Computed values

Task: estimate the r2SCAN on r2SCAN+rVV10 geometries result for a surface O atom (bonded to H, and to P of the adsorbate; accepting an H bond from O, donating an H bond to O; 1.4 Å above the adsorbate-free surface's top heavy atom) beside reacted PF5 (split into F4HOP (with OH from the slab, with no bond to the surface) and F (on Si)) on α-cristobalite SiO2(101) slab with single (Q3) silanols at a coverage of 4.9 nm⁻² (at a coverage of 0.61/nm²) (remark: other products may be lower).
Answer: Bader charge of O (ground state) -1.41 e and Bader charge of O (with the core hole, counting its charge) -0.85 e

Q: What does DFT-LDA give for wurtzite Al0.67Sc0.33N with In on 8.33% of the cation sites (stress-free, one quasi-random Al28Sc16In4N48 cell)?
A: The longitudinal sound speed along c at open circuit is 8.04 km/s.

Q: What does r²SCAN give for a Ga atom (bonded to 4 O; to 5 O without the defect; 2.36 Å from the defect) at an O vacancy (charge +2; the missing O was bonded to 2 In, 1 Ga and 1 Zn; nearest metals Zn at 2.2 Å, Ga at 2.4 Å, In at 2.4 Å, In at 2.6 Å and Zn at 3.5 Å) in amorphous In-Ga-Zn oxide (In:Ga:Zn = 2:1:1) (remark: not checked against measurements; a learned potential made the glass; without the cell's charged background, about 0.2 eV higher per unit of positive charge; with the core hole its sign may differ)?
A: The initial-state Ga 1s binding-energy shift (relative to its element's mean in the defect-free film) is 0.42 eV and the initial-state Ga 1s binding-energy shift (relative to the same atom without the defect) is 0.38 eV.

Task: estimate the transition-state theory on ωB97M-V//r2SCAN+rVV10 result for H2 adsorbed on amorphous Al2O3 with 7.2 OH per nm², carrying the product of Ru(dmbd)(CO)3 → Ru(dmbd)(CO)2* + CO (1.11 nm² cell) (remark: not checked against measurements; one patch of a glass that a learned potential made; the slab has a lower form).
Answer: Arrhenius activation energy of molecular desorption (250 °C) 0.03 eV, log10 of the rate constant of molecular desorption in s⁻¹ (150 °C) 12.2, log10 of the rate constant of molecular desorption in s⁻¹ (250 °C) 12.3, log10 of the rate constant of molecular desorption in s⁻¹ (350 °C) 12.3 and log10 of the rate constant of molecular desorption in s⁻¹ (450 °C) 12.3

Task: estimate the HSE result for the Vac_{Ga}–Vac_{N} pair in wurtzite GaN (No. 186) (N↑ − N↓ equivalent to 1 μB at q = -1 and 0 μB at q = -2).
Answer: mass-weighted displacement ΔQ between the charge states (-1/-2) 1.71 amu^½ Å and largest displacement of an atom between the charge states (-1/-2) 0.11 Å

Q: What does LC-ωPBE-D3(BJ)/SMD//B3LYP-D4 give for the aqueous cleavage of the Si-Br bond of Si(SiH3)3-Br (a cluster model of silicon after a halogen's etch) by H3PO4 (3 further explicit waters, etchant at 1 mol/L, associative path) (remark: this method missed its lab check; the change with temperature is unreliable; rough, as its top isn't a saddle)?
A: The log10 of the Eyring rate per bond in s⁻¹ (80 °C, 1 mol/L of etchant) is 3.4 and the log10 of the Eyring rate per bond in s⁻¹ (160 °C, 1 mol/L of etchant) is 3.4.

Q: What does PBE0-D3(BJ) on r2SCAN+rVV10 geometries give for the reaction Ge-O + H2 → Ge-H + H-O of one molecule with one Ge-O bond in GeO2 glass (scission of a representative 1.76 Å bond, with 4 O around the attacked germanium and 2 Ge subtending 126° at the leaving oxygen) (remark: a learned potential made the glass)?
A: The computed gap of the cell at Γ (before the molecule comes) is 6.01 eV and the computed gap of the cell at Γ (with the molecule beside it, before it reacts) is 6.04 eV.

Q: What does r²SCAN give for a free-standing 1.39 nm thick (110) film of Cu (Fm-3m) (11 atomic layers, 300 K, current along [1-10]) (remark: not checked against measurements)?
A: The ballistic conductance per width (Fermi level shifted by -0.2 eV) is 20.9 G₀/nm, the ballistic conductance per width (Fermi level shifted by -0.1 eV) is 21.1 G₀/nm, the ballistic conductance per width (Fermi level shifted by +0.1 eV) is 21.4 G₀/nm and the ballistic conductance per width (Fermi level shifted by +0.2 eV) is 21.9 G₀/nm.

Task: estimate the scalar-relativistic MP2 result for a pair of neutral Cs and Pb atoms in vacuum (lowest electronic state found, relative to the separated-atom limit) (remark: not checked against measurements; lacks spin-orbit coupling, which matters here).
Answer: interaction energy (1.2 Å apart) 173.4 eV, interaction energy (1.3 Å apart) 118.3 eV, interaction energy (1.4 Å apart) 82.09 eV, interaction energy (1.5 Å apart) 57.67 eV, interaction energy (1.6 Å apart) 40.82 eV and interaction energy (1.8 Å apart) 20.62 eV

Q: What does rev-vdW-DF2 give for SiCl-covered Ir(111) (lateral cell area: 1.03 nm²)?
A: The work function (7.8 per nm²) is 4.85 eV, the mean Bader charge per adsorbate (7.8 per nm²) is 1.06 e, the work function (8.7 per nm²) is 4.78 eV, the mean Bader charge per adsorbate (8.7 per nm²) is 1.05 e, the work function (9.7 per nm²) is 4.57 eV and the mean Bader charge per adsorbate (9.7 per nm²) is 1.04 e.

Task: estimate the HSE06 on r2SCAN geometries result for a Ga atom (bonded to 5 O at 1.84 to 2.10 Å) in amorphous indium-gallium oxide (1:2 In:Ga) (quenched sample no. 1, free of defects) (remark: such values missed their lab check; a learned potential made the glass).
Answer: quadrupole coupling C_Q of ⁷¹Ga -14.3 MHz

Task: estimate the r²SCAN result for Sn on In's site with added H near the interface of amorphous Al2O3 on bixbyite In2O3(001) (3.7 Å into the bixbyite In2O3 from interface 1) (remark: one site in one model; not checked against measurements).
Answer: binding energy (positive if bound) relative to interstitial H 7.3 Å into the bixbyite In2O3 (Fermi level at the VBM of bixbyite In2O3) -0.52 eV, binding energy (positive if bound) relative to interstitial H 7.3 Å into the bixbyite In2O3 (Fermi level at mid-gap of bixbyite In2O3) -0.52 eV and binding energy (positive if bound) relative to interstitial H 7.3 Å into the bixbyite In2O3 (Fermi level at the CBM of bixbyite In2O3) -0.52 eV

Task: estimate the ωB97M-V//ωB97X-D3(BJ) result for the gas-phase dissociative ionization e⁻ + ReO3(NH2) → ReO3 + NH2⁺ + 2 e⁻ (remark: not checked against measurements).
Answer: thermochemical threshold energy at 0 K 15.04 eV

Q: What does CCSD(T)//ωB97X-D3(BJ) give for the gas-phase reaction e + MnF4 → MnF3 + F⁺ + 2e (remark: not checked against measurements; some of this molecule's thresholds have a large triples correction)?
A: The thermochemical threshold energy at 0 K is 19.66 eV.

Task: estimate the B2GP-PLYP-D3(BJ)//ωB97X-D3(BJ) result for InCl2(PH3)⁺ formation from gas-phase InCl3(PH3) (e⁻ + InCl3(PH3) → InCl2(PH3)⁺ + Cl + 2e⁻) (remark: not checked against measurements).
Answer: thermochemical threshold energy at 0 K 10.86 eV

Q: What does r2SCAN+rVV10 give for the reaction Hf(OtBu)4 → C16H35HfO4* + H* (by C-H scission; Hf(OtBu)4 = tetrakis(tert-butoxo)hafnium) at a full inhibitor layer of butylphosphonic acid (bound by BuPO3H2 → PC4H10O3* + ½ H2; 5.7 per nm²), less one molecule per cell, on clean Ru(0001) (slab cell with a surface area of 1.57 nm²) (remark: not checked against measurements; from a constrained structure, not a true saddle; the reference layer relaxed to a lower form)?
A: The transition-state energy (relative to the separated reactants) is 3.04 eV, the activation barrier (from the adsorbed state) is 3.92 eV and the shift of the transition-state energy by the inhibitor (inhibited less uninhibited surface, each at its best site) is 5.36 eV.